DFT results

ωB97M-V//ωB97X-D3(BJ) predicts that gas-phase bond cleavage in CCl2I⁻ yielding CCl2 + I⁻ (remark: not checked against measurements) has a dissociation energy at 0 K of 0.73 eV.
ωB97M-V//ωB97X-D3(BJ) predicts that the gas-phase dissociation Ru(PhEt)(chd)⁺ → Ru(PhEt) + chd⁺ (PhEt: ethylbenzene, chd: 1,3-cyclohexadiene) (remark: not checked against measurements; the double hybrid and the other functionals disagree) has a dissociation energy at 0 K of 5.34 eV.
ωB97M-V//ωB97X-D3(BJ) predicts that the gas-phase dissociation LaCl2(NEtMe)⁺ → LaCl2⁺ + NEtMe (remark: not checked against measurements) has a dissociation energy at 0 K of 2.18 eV.
ωB97M-V//ωB97X-D3(BJ) predicts that the gas-phase dissociation SiMe(OH)⁺ → SiMe⁺ + OH (remark: not checked against measurements) has a dissociation energy at 0 K of 3.92 eV.
ωB97M-V//ωB97X-D3(BJ) gives the gas-phase dissociation BCl2(SMe)⁻ → BCl(SMe) + Cl⁻ (remark: not checked against measurements) a dissociation energy at 0 K of 1.63 eV.
ωB97M-V//ωB97X-D3(BJ) gives gas-phase bond cleavage in MoHF⁻ yielding MoF + H⁻ (remark: not checked against measurements) a dissociation energy at 0 K of 3.05 eV.
ωB97M-V//ωB97X-D3(BJ) gives the gas-phase dissociation InH2Cl⁺ → InH2 + Cl⁺ (remark: not checked against measurements) a dissociation energy at 0 K of 6.98 eV.
ωB97M-V//ωB97X-D3(BJ) gives the gas-phase dissociation InCpCl2⁻ (rearranged) → InCl2 + Cp⁻ (remark: not checked against measurements) a dissociation energy at 0 K of 2.38 eV.
ωB97M-V//ωB97X-D3(BJ) predicts that the gas-phase dissociation ZnMe(NSi2H6)⁻ → Zn(NSi2H6) + CH3⁻ (remark: not checked against measurements) has a dissociation energy at 0 K of 3.38 eV.
ωB97M-V//ωB97X-D3(BJ) gives the unimolecular decomposition of the free CF2Br2 cation to F + CFBr2⁺ (remark: not checked against measurements) a dissociation energy at 0 K of 2.24 eV.
ωB97M-V//ωB97X-D3(BJ) predicts that the gas-phase dissociation SnCl(NMe2)2⁻ → SnCl(NMe2) + NMe2⁻ (remark: not checked against measurements) has a dissociation energy at 0 K of 2.95 eV.
ωB97M-V//ωB97X-D3(BJ) predicts that the gas-phase dissociation Mo(CF3)Cl5⁺ (rearranged) → Mo(CF3)Cl4⁺ (rearranged) + Cl (remark: not checked against measurements) has a dissociation energy at 0 K of 2.56 eV.
ωB97M-V//ωB97X-D3(BJ) predicts that the gas-phase dissociation As(iPr)Cl2⁺ → AsCl2 + iPr⁺ (remark: not checked against measurements) has a dissociation energy at 0 K of 0.71 eV.
ωB97M-V//ωB97X-D3(BJ) gives the unimolecular decomposition of the free WO2(NH2)2 cation to O + WO(NH2)2⁺ (remark: not checked against measurements) a dissociation energy at 0 K of 4.29 eV.
ωB97M-V//ωB97X-D3(BJ) gives the gas-phase dissociation LuMe2⁺ → LuMe + CH3⁺ (remark: not checked against measurements) a dissociation energy at 0 K of 5.87 eV.
ωB97M-V//ωB97X-D3(BJ) gives the gas-phase dissociation Sb2⁻ → Sb⁻ + Sb (parent molecule: diantimony) (remark: not checked against measurements) a dissociation energy at 0 K of 2.86 eV.